Calculated properties

Q: What does r²SCAN+rVV10, against HSE06's band edges give for interstitial Mn in Cu2ZnGeTe3S (Cm)?
A: The donor level below the CBM is 0.11 eV and the deepest defect energy level (above the VBM or below the CBM, whichever is closer) is 0.11 eV.

Task: estimate the r2SCAN meta-GGA result for orthorhombic FeCo6Ga5 (Cmmm).
Answer: site magnetic moment (max.) 3.06 μB, spontaneous magnetization 0.00 T, Fermi-level spin polarization magnitude 0.00 % and FM stabilisation energy against the most favourable competing order -15 meV per magnetic atom

Q: What does r2SCAN meta-GGA give for trigonal Sr2InGe3 (P3m1)?
A: The crystal density is 5.17 g/cm3, the decomposition energy (negative if stable) is 67 meV atom⁻¹, the cohesive energy E_c is 3.46 eV per atom and the DOS at E_F is 0.38 per eV per atom.

Q: What does r2SCAN meta-GGA give for tetragonal NaBa4Al2B8O18Cl3 (P42nm)?
A: The E_f is -2.92 eV per atom.